Calculations on HfNbCN (P4/mmm) (+1% biaxial strain in the (001) plane) with PBEsol yield a lowest zone-center optical phonon frequency (negative if imaginary) of 171.7 cm^-1. Calculations on Hf2TiNbO8 (Cm, #8) with CHGNet 0.3.0 (machine-learned potential) yield a lowest zone-center optical phonon frequency (negative if imaginary) of 19.25 cm^-1. Calculations on TiHfC2 (P3m1, #156) with SevenNet-l3i5 (machine-learned potential) yield a lowest zone-center optical phonon frequency (negative if imaginary) of 207.3 cm^-1. With GFN1-xTB (tight binding), we obtain for SnSi2Ge3 (P3m1, #156) a lowest zone-center optical phonon frequency (negative if imaginary) of 24.92 cm^-1. With PBEsol, we obtain for LaLuCO (R3m, #160) (-3% [0001] uniaxial strain) a lowest zone-center optical phonon frequency (negative if imaginary) of -151.7 cm^-1. Calculations on CdHg3S3Te (P3m1, #156) with Stillinger-Weber (force field) yield a lowest zone-center optical phonon frequency (negative if imaginary) of 33.70 cm^-1. Calculations on a two-dimensional crystal of As2Se3 (+1.6% uniaxial strain along the shortest lattice vector, other dimensions fixed) with PET-MAD-S 1.6 (machine-learned potential) (remark: doubtful: it relaxed to a cell whose proportions differ from the given one's by over 8%) yield a lowest zone-center optical phonon frequency (negative if imaginary) of 23.21 cm^-1. With PBE+D3(BJ), we obtain for W2SeTe3 (P3m1, #156) ((0001) in-plane biaxial strain of -2.4%, no out-of-plane cell relaxation) a lowest zone-center optical phonon frequency (negative if imaginary) of 31.42 cm^-1. With MACE-MPA-0 (machine-learned potential), we obtain for Ca2OsH6 (Fm-3m) (-1% biaxial strain in the (110) plane) a lowest zone-center optical phonon frequency (negative if imaginary) of 141.0 cm^-1. With LDA, we obtain for Al3BN4 (P-43m, #215) a lowest zone-center optical phonon frequency (negative if imaginary) of 338.7 cm^-1 and an average high-frequency dielectric constant of 4.775. With PBE, we obtain for LiIr6P4 (P-6m2, #187) a lowest zone-center optical phonon frequency (negative if imaginary) of -55.89 cm^-1. Calculations on FeCoCu (P3m1, #156) with EAM (force field) yield a lowest zone-center optical phonon frequency (negative if imaginary) of 88.34 cm^-1.